Calculated properties

HfZrO4 in Pmmn, (100) surface, 3.6 Å film
functional: GGA-PBE
remark: doubtful: it includes the strain energy of another functional's geometry
surface energy per unit area: 0.88 J m-2

In(0001) in P63/mmc, No. 194, 13.8 Å film
functional: revPBE
remark: doubtful: it includes the strain energy of another functional's geometry
surface energy per unit area: 0.29 J m-2
experiment: In (I4/mmm): mean surface energy = 0.63 J/m² (generally measured just below melting point)

Ti3CN2(001) in I4/mmm, No. 139, 12.7 Å film
functional: r²SCAN+rVV10
remark: doubtful: it includes the strain energy of another functional's geometry
surface energy per unit area: 1.60 J m-2

trigonal Te(0001), 11.9 Å film
functional: DFT-LDA
surface energy per unit area: 0.40 J m-2

TaNbAsP in Imm2, (010) surface, 6.8 Å film
functional: GGA-PBE
remark: doubtful: it includes the strain energy of another functional's geometry
surface energy per unit area: 2.40 J m-2

Hg3Zn2CdS3Se3(10-10) in P31m, No. 157, 6.2 Å film
functional: r²SCAN+rVV10
remark: doubtful: it includes the strain energy of another functional's geometry
surface energy per unit area: 0.40 J m-2

Fe3Ni2(010) in Fmmm, No. 69, 5.6 Å film
functional: EAM (force field)
surface energy per unit area: 1.62 J m-2

ordered In2S2.5Se0.5(100) in C2, No. 5, 14.6 Å film
functional: vdW-DF-cx
remark: doubtful: it includes the strain energy of another functional's geometry
surface energy per unit area: 0.59 J m-2

CdSiCTe in R3m, (11-20) surface, 7.8 Å film
functional: PET-OMat-S (machine-learned potential)
surface energy per unit area: 0.38 J m-2

rock-salt ScN(001) in Fm-3m, No. 225, 6.7 Å film
functional: PET-OMat-S (machine-learned potential)
surface energy per unit area: 1.17 J m-2

SrSnP(100) in P4/nmm, No. 129, 4.3 Å film
functional: r²SCAN
remark: doubtful: it includes the strain energy of another functional's geometry
surface energy per unit area: 0.73 J m-2

LiPN2 in I-42d, (110) surface, 9.7 Å film
functional: r²SCAN
remark: doubtful: it includes the strain energy of another functional's geometry
surface energy per unit area: 2.07 J m-2

TiV3Al2C2(11-20) in P3m1, No. 156, 5.8 Å film
functional: revPBE
remark: doubtful: it includes the strain energy of another functional's geometry
surface energy per unit area: 2.69 J m-2

TaVRu2(110) in P4/mmm, No. 123, 6.2 Å film
functional: GGA-PBEsol
surface energy per unit area: 2.93 J m-2

LiAlO2 in P41212, (001) surface, 6.3 Å film
functional: PBE+D3
remark: doubtful: it includes the strain energy of another functional's geometry
surface energy per unit area: 1.90 J m-2

wurtzite ZnS(10-10) in P63mc, No. 186, 9.8 Å film
functional: PET-OMAD-S+D3(BJ) (machine-learned potential)
surface energy per unit area: 0.74 J m-2

rock-salt TiN(001) in Fm-3m, No. 225, 6.3 Å film
functional: SevenNet-l3i5 (machine-learned potential)
surface energy per unit area: 1.64 J m-2

chalcopyrite MgSiAs2(110), 12.6 Å film
functional: PBE+D3
remark: doubtful: it includes the strain energy of another functional's geometry
surface energy per unit area: 0.82 J m-2

TaSiAs(100) in P4/nmm, No. 129, 5.3 Å film
functional: PET-OMAD-S (machine-learned potential)
surface energy per unit area: 2.13 J m-2

La4Y2O9(001) in C2/m, No. 12, 8.8 Å film
functional: SevenNet-l3i5 (machine-learned potential)
surface energy per unit area: 0.51 J m-2

ordered InP0.4As0.6(11-20) in R3m, No. 160, 4.3 Å film
functional: PBE+D3(BJ)
remark: doubtful: it includes the strain energy of another functional's geometry
surface energy per unit area: 0.61 J m-2

CuPt-ordered GaP0.5As0.5(11-20), 6.0 Å film
functional: GGA-PBEsol
surface energy per unit area: 0.85 J m-2

Si2CGe(11-20) in P3m1, No. 156, 8.5 Å film
functional: r²SCAN
surface energy per unit area: 0.37 J m-2

Mg3Li2Au(10-10) in P-3m1, No. 164, 12.0 Å film
functional: SevenNet-0 (machine-learned potential)
surface energy per unit area: 0.60 J m-2